Calculated properties

Q: What does DFT (r2SCAN) give for Ta3Nb4Mo (space group Im-3m)?
A: The ΔE_f is -0.02 eV per atom.

Task: estimate the PET-OMat-S (machine-learned potential) result for Mg2STe (space group I-42d).
Answer: ΔE_f -1.13 eV per atom

Q: What does DFT (LDA) give for Ba3SrTaNbO9 (space group P3m1) (remark: doubtful: it includes the strain energy of another functional's geometry)?
A: The ΔE_f is -3.30 eV per atom.

Task: estimate the DFT (PBEsol) result for RbCdInIBr5 (space group P1).
Answer: ΔE_f -1.15 eV per atom

Q: What does MS0 give for NbW2Mo (space group Immm) (remark: doubtful: it includes the strain energy of another functional's geometry)?
A: The ΔE_f is -0.09 eV per atom.

Task: estimate the DFT (r2SCAN) result for Ba3Zn2Pb4 (space group C2/m).
Answer: ΔE_f -0.58 eV per atom

Q: What does MACE-MPA-0 (machine-learned potential) give for Ga5ScN6 (space group Pmm2)?
A: The ΔE_f is -0.67 eV per atom.

Task: estimate the BEEF-vdW result for SrPtSb2 (space group Cmcm) (remark: doubtful: it includes the strain energy of another functional's geometry).
Answer: ΔE_f -0.69 eV per atom

Task: estimate the hybrid DFT (HSE06) result for CaMgTi4O8 (space group Amm2).
Answer: ΔE_f -2.98 eV per atom

Task: estimate the DFT (r2SCAN) result for MgCu2In (space group P6_3/mmc).
Answer: ΔE_f -0.10 eV per atom

Task: estimate the DFT (PBEsol) result for Sr4AgPtPd6Al8 (space group I-42m).
Answer: ΔE_f -0.70 eV per atom

Q: What does BEEF-vdW give for GeCr2VS6 (space group R3) (remark: doubtful: it includes the strain energy of another functional's geometry)?
A: The ΔE_f is -0.63 eV per atom.

Q: What does DFT (r2SCAN) give for Co2V2O7 (cobalt pyrovanadate) (space group C2/m)?
A: The ΔE_f is -2.04 eV per atom.

Q: What does MS0 give for Na6OTe2 (space group P-3m1) (remark: doubtful: it includes the strain energy of another functional's geometry)?
A: The ΔE_f is -1.10 eV per atom.

Task: estimate the DFT (LDA) result for TiPSe (space group Immm) (remark: doubtful: it includes the strain energy of another functional's geometry).
Answer: ΔE_f -1.07 eV per atom

Task: estimate the DFT (PBEsol) result for Ti3Co2Si3 (space group Cmcm).
Answer: ΔE_f -0.84 eV per atom

Q: What does SOGGA give for Mg3RuPd2InGe2 (space group Amm2)?
A: The ΔE_f is -0.44 eV per atom.

Q: What does DFT (r2SCAN) give for Ta2NiSi2 (space group C2/m)?
A: The ΔE_f is -0.66 eV per atom.

Q: What does DFT (LDA) give for Sr3InAlSi2 (space group Imm2) (remark: doubtful: it includes the strain energy of another functional's geometry)?
A: The ΔE_f is -0.50 eV per atom.

Task: estimate the DFT (PBEsol) result for Ta3VB4 (space group Cm).
Answer: ΔE_f -0.84 eV per atom

Q: What does PET-MAD-S 1.6+D3(BJ) (machine-learned potential) give for a sheet of Mo2SSeTe2 (space group C2/m) (1 layer)?
A: The ΔE_f is -0.48 eV per atom.

Q: What does PET-MAD-S 1.6+D3(BJ) (machine-learned potential) give for Bi4STeSe4 (space group Cm)?
A: The ΔE_f is -0.43 eV per atom.

Task: estimate the DFT (PBEsol) result for PdIn3 (space group Cmcm).
Answer: ΔE_f -0.31 eV per atom

Q: What does hybrid DFT (HSE06) give for Cd2Hg2ZnSe5 (space group I-4m2)?
A: The ΔE_f is -0.60 eV per atom.